Simulation summary

1. aqueous-phase oxidation of the germanium–hydrogen bond of Ge(GeH3)2F-H, a cluster representing germanium, by peroxyacetic acid, 3 more waters included explicitly, 1 mol dm⁻³ etchant, oxidation proceeds stepwise: PBE0-D3(BJ)/SMD//B3LYP-D4 (remark: this method missed its lab check; B3LYP-D4 and ωB97M-V disagree, so the saddle may be misplaced; ωB97M-V's barriers for Ge and SiGe are far above those from measured etch rates) Gibbs free energy of activation ΔG‡ at 25 °C for the greatest climb from the reactants or any previously reached minimum 99.1 kJ/mol, base-10 logarithm of the per-bond Eyring rate in s⁻¹ at 25 °C and an etchant concentration of 1 mol L⁻¹ -4.6
2. the reaction Ru(hfac)2* + O* → Ru(hfac)* + CF3C(O)2CHC(CF3)O* on Ru(0001), hfac: hexafluoroacetylacetonate: harmonic transition-state theory on r2SCAN+rVV10//rev-vdW-DF2 (remark: the same calculation in rev-vdW-DF2 missed its lab check on barriers; close to its periodic image, so may depend on the cell's size; only an estimate, as no saddle converged) base-10 logarithm of the per-site forward rate constant in s⁻¹ at 200 °C and unit coverages -22.8, base-10 logarithm of the per-site forward rate constant in s⁻¹ at 300 °C and unit coverages -16.3, base-10 logarithm of the per-site forward rate constant in s⁻¹ at 400 °C and unit coverages -11.7, lg(k_rev/s⁻¹) at 300 °C, site-normalised, unit coverages -1.7
3. Ti on the Si site at the (110) twin boundary in MnP-type NiSi, 1.47 solute atoms/nm²: LAK + Landauer transport (remark: the same calculation in r2SCAN missed its lab check on pure metals' clean boundaries; may not be converged) ΔRA relative to the clean boundary 0.3 fΩ m², Sharvin-corrected specific resistance 1.49 fΩ m², electron reflection coefficient R (mean) 47.2 %, Landauer conductance divided by cross-sectional area 0.3165 ×10¹⁵ S/m²
4. P42/nmc tetragonal Hf0.5Zr0.5O2, Gd on 6.25% of cation sites, compensating O vacancies on 1.56% of O sites, fully relaxed, single Hf15Zr15Gd2O63 SQS: HSE06 (remark: not checked against measurements; the tetragonal cell is distorted, and is tetragonal only on average; the cell is held, and may deform if free) tr(ε∞)/3 4.53